DFT results

[rev-vdW-DF2] subsurface interstitial O under the stepped Rh(211) surface, 1.4 O atoms/nm², most stable site 2.15 to 4.3 Å deep: wavenumber ν̃ of the lowest of three localised oxygen vibrations in a static lattice = 561 cm^-1, O vib. freq. (fixed host, 2nd highest of 3 modes) = 583 cm^-1, frequency ν of the stiffest of the three localized O modes with the host held fixed = 633 cm^-1
[r2SCAN] an extra O atom in amorphous Ru72B28, in one cell, at the most stable site, with nearby atoms B 1.36, Ru 1.99, Ru 2.06 Å away (remark: a most stable site has a host atom moved to another place, and a lower one may have been missed; a learned potential made the glass): wavenumber of the lowest of three localised oxygen modes in a rigid host = 174 cm^-1, intermediate of the three vibrational eigenfrequencies of the O atom in a static host = 518 cm^-1, frequency of the highest of three localized O vibrations with the host held fixed = 786 cm^-1
[rev-vdW-DF2] adatom of oxygen on the ScSi(010) surface terminated by scandium atoms, axes c < a < b, the most weakly bound atom of an adsorbed layer of 5.2 O atoms/nm² (3 per cell), with the others left on the surface, most stable site: wavenumber ν̃ of the lowest of three localised oxygen vibrations in a static lattice = 187 cm^-1, O vib. freq. (fixed host, 2nd highest of 3 modes) = 489 cm^-1, frequency ν of the stiffest of the three localized O modes with the host held fixed = 506 cm^-1
[rev-vdW-DF2] O/Ru(10-11), 10 O adatoms per cell (15.1 nm⁻²), the most weakly bound one in its preferred site while the rest remain adsorbed: wavenumber ν̃ of the lowest of three localised oxygen vibrations in a static lattice = 279 cm^-1, O vib. freq. (fixed host, 2nd highest of 3 modes) = 467 cm^-1, frequency ν of the stiffest of the three localized O modes with the host held fixed = 575 cm^-1
[r2SCAN] single O atom inserted into amorphous Ru80P20, strongest binding site in one cell, Ru neighbor distances 1.92/2.04/2.05/2.10 Å (remark: a most stable site has a host atom moved to another place, and a lower one may have been missed; a learned potential made the glass): wavenumber of the lowest of three localised oxygen modes in a rigid host = 401 cm^-1, intermediate of the three vibrational eigenfrequencies of the O atom in a static host = 473 cm^-1, frequency of the highest of three localized O vibrations with the host held fixed = 609 cm^-1
[r2SCAN] an extra O atom in amorphous Pd80Si20, in one cell, at the highest saddle of the easiest endless path, with nearby atoms Pd 2.04, Pd 2.04, Pd 2.08, Pd 2.25 Å away (remark: a learned potential made the glass; no mode is imaginary here, as the unstable one also moves the host): wavenumber of the lowest of three localised oxygen modes in a rigid host = 204 cm^-1, intermediate of the three vibrational eigenfrequencies of the O atom in a static host = 361 cm^-1, frequency of the highest of three localized O vibrations with the host held fixed = 434 cm^-1